At the WC level, Ag2In in Cmcm shows a DOS near E_F (about ±0.4 eV) of 0.278 states/eV per atom.
According to r²SCAN, NaAgCu2Zr2S6 in Amm2 (1 + 1 superlattice) has a mean atomic volume of 19.0 Å^3/atom.
At the DFT-LDA level, ordered Co2FeAl0.5Ga0.5 in P4/mmm (1 + 1 superlattice) shows a computed band-gap energy of 0.00 eV.
At the vdW-DF-C09 level, Al2IrLu in Cmcm shows a DOS near E_F (about ±0.4 eV) of 0.534 states/eV per atom.
At the HSE level, CoPd3 in P63/mmc shows a net spin moment of 0.78 μ_B/atom. Experimentally, CoPd3 (phase not stated) has a saturation moment per atom of 0.85 μB (extrapolated to 0 K and infinite field, magnetic induction).
At the r²SCAN level, Ga2Y in C2/m shows a DOS near E_F (about ±0.4 eV) of 0.413 states/eV per atom.
According to GGA-PBEsol, GdErB3C2 in Pmmm (2 + 2 superlattice) has a net spin moment of 1.38 μ_B/atom.
According to PET-OMat-S (machine-learned potential), AlCu3GaHf2Ni in P3m1 (3 + 3 superlattice) has a mean atomic volume of 15.0 Å^3/atom.